Formula & Method & Remark & Result \\
\hline
Ge diffusion in bulk hcp Ru & DFT-PBEsol & the same calculation in r2SCAN missed its lab check & activation energy of diffusion, E_a, with any defect formation energy included 4.74 eV \\
nitrogen diffusing along a symmetric Σ3 (111)[1-10] tilt grain boundary in BCC molybdenum & DFT-PBEsol & the same calculation in r2SCAN missed its lab check & activation energy Q for diffusion parallel to [1-10], incl. any defect formation 1.99 eV; activation energy Q for diffusion parallel to [11-2], incl. any defect formation 2.03 eV; activation energy difference relative to bulk diffusion, along the easiest direction 1.20 eV; Q_gb − Q_v + E_seg (minimum over directions, E_seg < 0 for segregation) -1.21 eV \\
diffusive transport of niobium in the bulk of copper & DFT-PBEsol & the same calculation in r2SCAN missed its lab check & activation energy of diffusion, E_a, with any defect formation energy included 1.90 eV \\